Q: What does HSEsol give for Cs$_{2}$AgBiBr$_{6}$ double perovskite?
A: The cell volume per atom is 35.1 Å3/atom.